{"compound": "TiSi2", "space_group": "Cmcm", "system": "interstitial P, P takes a site of Si and pushes that atom out, under 1 bar each of PH3 and H2, if no compound forms", "method": "r²SCAN+rVV10 on rescaled r²SCAN geometries", "remark": "not checked against measurements; the lowest interstitial has a host atom off its site, which may take a high barrier to reach; in the undisturbed crystal it would dissolve less, bind to vacancies more strongly and perhaps move faster", "log10 of the phosphorus solubility (atoms per host atom) at 100 °C": -56.7, "log10 of the phosphorus solubility (atoms per host atom) at 400 °C": -31.0, "log10 of the phosphorus solubility (atoms per host atom) at 800 °C": -18.9}
{"compound": "ZrN", "space_group": "Fm-3m", "system": "interstitial P, P takes a site of N and pushes that atom out, under 1 bar of P2, if no compound forms", "method": "RPBE on rescaled r²SCAN geometries", "remark": "not checked against measurements", "log10 of the phosphorus solubility (atoms per host atom) at 100 °C": -70.6, "log10 of the phosphorus solubility (atoms per host atom) at 400 °C": -41.2, "log10 of the phosphorus solubility (atoms per host atom) at 800 °C": -27.5}
{"compound": "Al", "space_group": "Fm-3m", "system": "interstitial P, under 1 bar of P2, if no compound forms", "method": "RPBE on rescaled r²SCAN geometries", "remark": "not checked against measurements", "log10 of the phosphorus solubility (atoms per host atom) at 100 °C": -25.7, "log10 of the phosphorus solubility (atoms per host atom) at 400 °C": -15.9, "log10 of the phosphorus solubility (atoms per host atom) at 800 °C": -11.3}
{"compound": "TaC (tantalum(IV) carbide)", "space_group": "Fm-3m, No. 225", "system": "phosphorus interstitial, P_C plus the kicked-out C atom, p_P2 = 1 bar, competing compounds not considered", "method": "RPBE on rescaled r²SCAN geometries", "remark": "not checked against measurements; the small cell strains the interstitial, raising its energy", "log10 of the phosphorus solubility (atoms per host atom) at 100 °C": -88.8, "log10 of the phosphorus solubility (atoms per host atom) at 400 °C": -51.0, "log10 of the phosphorus solubility (atoms per host atom) at 800 °C": -33.4}